Calculated properties

bixbyite Y2O3 exposing an adsorbate-free (111) plane, surface Y atom (bonded to 5 O, and to O of the adsorbate; 1.0 Å below the adsorbate-free surface's top heavy atom) beside reacted MoO2Cl2 (split into ClMoO2 (on O and Y) and Cl (on Y)), coverage 0.52 × 10¹⁴ cm⁻² by PBEsol ΔSCF on r2SCAN+rVV10 geometries (remark: its lab check passed, but had no case like this; other products may be lower; less sure for a transition metal in a compound) => Y 3d5/2 core-level shift with respect to the substrate line 0.41 eV